First-principles data

the Al1 Mg1 Pd1(10$\bar{1}$2) surface (P6$_3$/mmc) was studied in r2SCAN, where its work function equals 4.13 eV.